DFT results

## Ta at the Σ5 (001) twist grain boundary in fcc Ir, most stable site, one solute atom per 0.74 nm²
r²SCAN results
d_min(Ta-Ir) at the Ta solute: 2.65 Å
Bader charge on the Ta solute atom: 1.78 e
Voronoi polyhedral volume of the Ta solute atom: 14.4 Å^3